First-principles data

CoPt2Ni2 [R3m], neutral Co vacancy, 35-atom cell by DFT-PBEsol => DOS within ~0.4 eV of EF 1.320 states/eV per atom, near-EF spin polarization -51.93 %, M_tot per cell 23.71 Bohr magnetons, largest local spin magnetic moment μ_spin 1.905 Bohr magnetons
WMo7 [R-3m], neutral Mo vacancy (site 1 of 3), 32-atom cell by DFT-r2SCAN => mean outward displacement of first-shell atoms from the defect site -0.010 angstrom, maximum host-atom displacement 0.031 angstrom
Hg6SSe5 [P1], Br substituting for Se (site 5 of 5), 1 in 10 by DFT-HSE06 (remark: doubtful: it includes the strain energy of another functional's geometry) => ΔE_sub -0.1 eV
InGaAl8N4P6 [Cm] by DFT-PBEsol => ρ 3.194 g/cm3, mean NN distance 2.095 angstrom, a-axis length 29.81 angstrom, lattice parameter b 3.599 angstrom, c-axis lattice parameter 6.239 angstrom, β (conventional cell) 93.98 deg
(0 0 1) BaY3Ru surface [Pmma], 19.9 Å slab by DFT-HSE06 => DOS within ~0.2 eV of EF 0.848 states/eV per atom
Fe [Fm-3m] by DFT-PBEsol => Poisson's ratio (Voigt–Reuss–Hill average) 0.252, polycrystalline longitudinal elastic wave velocity vl 7.811 km/s, isotropic aggregate VS 4.499 km/s, θD from the mean sound velocity 694.0 K [experimental value: Fe (Im-3m): longitudinal speed of sound 5940 m/s (298 K), transverse speed of sound 3.26 km/s, Debye temperature 460 K (298 K, calorimetric, from heat capacity); Fe (α, bcc, Im-3m): Poisson's ratio 0.29]
Fr2ScAgCl6 [I4/mmm], O(Cl) defect, 1 of 18 replaced by r2SCAN+D3(BJ) => computed largest energy gap near the Fermi level 3.231 eV, computed electronic gap between occupied and empty levels 0.000 eV
(1 1 0) ZrNiGe half-Heusler surface, 4.1 Å slab by rVV10 (remark: doubtful: it includes the strain energy of another functional's geometry) => surface energy per unit area 2.0 J m⁻²
NaBiHf2O6 [C2/m], Lu substituting for Hf, 1 in 6 by DFT-HSE06 => computed largest energy gap near the Fermi level 2.891 eV, computed electronic gap between occupied and empty levels 1.153 eV, M_tot per cell 1 Bohr magnetons, largest local spin magnetic moment μ_spin 0.302 Bohr magnetons
Ga4Se3S [Cm], 2D sheet, layer count 2 by r2SCAN+D3(BJ) => mean NN distance 2.406 angstrom, vertical height h between the lowest and highest atoms 12.79 angstrom, avg. interlayer spacing 7.996 angstrom
Li2HfBr6 [P-31m], sheet, 1 layer by r2SCAN+D3(BJ) => ΔHf -1.8 eV/atom
MnRuIrGe [F-43m], (110) surface, 6.3 Å film by DFT-PBEsol => surface energy per unit area 1.9 J m⁻²
Ti3FeN [Cmcm] by DFT-PBEsol => ΔHf -1.0 eV/atom
CaMgC3 [Pmn2_1] by PET-MAD-S 1.6 (machine-learned potential) => VRH shear modulus G 33.36 GPa, E_Hill 87.72 GPa, highest zone-center phonon frequency of the computed cell 1796 1/cm, Poisson's ratio (Voigt–Reuss–Hill average) 0.315, polycrystalline longitudinal elastic wave velocity vl 7.355 km/s, isotropic aggregate VS 3.825 km/s
Sc9ZrAl2 [P4/mmm], neutral Zr(Sc) defect (site 3 of 4), 24 atoms per supercell by DFT-PBEsol => DOS within ~0.4 eV of EF 1.251 states/eV per atom
AmOBr [P4/nmm], neutral V(Am) defect, 24 atoms per supercell by LDA+U => M_tot per cell 39 Bohr magnetons, largest local spin magnetic moment μ_spin 5.230 Bohr magnetons